Computed values

- rhombohedral Hf6O (R-3), vanadium incorporated on the hafnium sublattice, 1 in 24: r2SCAN meta-GGA substitution energy E_sub 1.18 eV
- monoclinic Ga2AlAsSe3 (Cm), Hg_Al, 1 in 6: DFT-LDA (remark: doubtful: it includes the strain energy of another functional's geometry) substitution energy E_sub 1.72 eV
- rhombohedral Pd3AgSe6 (R3), Te_Se (site 1 of 2), 1 in 24: PET-OMAD-S (machine-learned potential) substitution energy E_sub 0.06 eV
- CaRh6As4 (P-6m2), Bi substituting for As (9-fold site), 1 in 12: DFT (PBEsol) substitution energy E_sub 2.08 eV
- monoclinic CaY2Se4 (P2/m), Te_Se (5-fold site), 1 in 16: vdW-DF-cx (remark: doubtful: it includes the strain energy of another functional's geometry) substitution energy E_sub 1.03 eV
- monoclinic ordered Cd0.6Hg0.4Te (Cm), As_Te (next to 4 Cd), 1 in 15: r2SCAN meta-GGA substitution energy E_sub 1.46 eV
- hexagonal Ca3CoIn3Sn2 (P-62m), Cd_Sn, 1 in 6: DFT (PBEsol) substitution energy E_sub 0.46 eV
- D022 tantalum trialuminide (I4/mmm), Ni_Ta, 1 in 9: r²SCAN-L (remark: doubtful: it includes the strain energy of another functional's geometry) substitution energy E_sub 1.06 eV